Calculated properties

crystal  space group  case  method  volume [Å³ per atom]
η-Ti3N2  R-3m  at 20 GPa  HSE  10.2
Al2PSb  R3m  at 2 GPa  PET-MAD-S 1.6 (machine-learned potential)  24.0
MgCdZn2TeSe3  Cm  -  r²SCAN  26.5
ordered KTa₀.₅Nb₀.₅O₃  Imm2  -1% biaxial strain parallel to (010)  MACE-MPA-0 (machine-learned potential)  13.2